Computed values

Calculations on ordered Pd5Se0.5S0.5 (space group P-1) with GGA-PBEsol yield a mean atomic volume of 14.7 Å^3/atom.

Calculations on AlIn2N2P (space group Imm2) with HSE06 hybrid DFT yield a mean atomic volume of 16.5 Å^3/atom.

With HSE06+D3, we obtain for CdI2-type calcium iodide a mean atomic volume of 42.2 Å^3/atom.

With EAM (force field), we obtain for Ti4Mo3 (space group Cm) a mean atomic volume of 16.6 Å^3/atom.

Calculations on SrCd6Zn3Ag (space group P-6m2) with GGA-PBEsol yield a mean atomic volume of 20.7 Å^3/atom.

With SevenNet-l3i5 (machine-learned potential), we obtain for NbW (space group Amm2) a mean atomic volume of 17.1 Å^3/atom.

Calculations on Y2Sc6AlGaN10 (space group C2) with GGA-PBEsol yield a mean atomic volume of 11.5 Å^3/atom.

With r2SCAN meta-GGA, we obtain for Sc2Hf2Ir3 (space group C2/m) a mean atomic volume of 19.0 Å^3/atom.